Computed values

1. BeCd3O4 (space group I-42m), on the lattice of BeZn3O4: r2SCAN (remark: doubtful) average ε_∞ 4.869, directionally averaged long-wavelength refractive index 2.207
2. NaC2S2 (space group C2/m): PBEsol (remark: doubtful) average ε_∞ 5.029, directionally averaged long-wavelength refractive index 2.243
3. Rb2TeCl4I2 (space group I4/mmm), at 4.5 GPa: AM05 average ε_∞ 5.002, directionally averaged long-wavelength refractive index 2.237, double refraction (n_e − n_o) 0.388
4. BiAg5Ba2Se6 (space group C2/m): r2SCAN average ε_∞ 8.804, directionally averaged long-wavelength refractive index 2.967